Computed values

HISS + transition-state theory with a kT/h prefactor predicts that O-vacancy defect near the interface between HfO$_{2}$ and Ge(001) (0.4 Å into the amorphous HfO2 from interface 1, the upper (001) face of Ge against HfO2, total charge +2, reaction: H in the O vacancy + H on a nearby anion → the vacancy + H2) (remark: one path at one site in one model; not checked against measurements) has a log10 of the zero-point-corrected forward rate per second (at 125 °C) of -7.5 and a log10 of the zero-point-corrected forward rate per second (at 400 °C) of 1.1.
HISS + transition-state theory with a kT/h prefactor predicts that a Ge dangling bond (backed by three O) near the interface of nitrided GeO2 on Ge(001) (5.1 Å into the amorphous GeO2 from interface 1, total charge 0, reaction: Ge• + HCl → Ge-Cl + H) (remark: one path at one site in one model; the released atom ends up bonded, not free; not checked against measurements) has a log10 of the zero-point-corrected forward rate per second (at 125 °C) of 3.1, a log10 of the zero-point-corrected forward rate per second (at 400 °C) of 7.4, a log10 of the zero-point-corrected reverse rate per second (at 125 °C) of -1.7 and a log10 of the zero-point-corrected reverse rate per second (at 400 °C) of 4.5.